DFT results

| compound | space group | method | result |
|---|---|---|---|
| Mg₃Pd₄In₂ | P3̄m1, no. 164 | PBEsol | frequency of the lowest Γ-point optical mode (negative values denote imaginary frequencies) 54.87 1/cm; ab-plane electron-phonon resistivity at 300 K 8.968 μΩ cm; ρ_c (phonon-limited, 300 K) 16.96 μΩ cm; electron-phonon coupling parameter 0.405; electronic mean free path at T = 300 K 11.27 nm |
| Al₇PSb₆ | I4̄m2, no. 119 | PBEsol | frequency of the lowest Γ-point optical mode (negative values denote imaginary frequencies) 41.58 1/cm |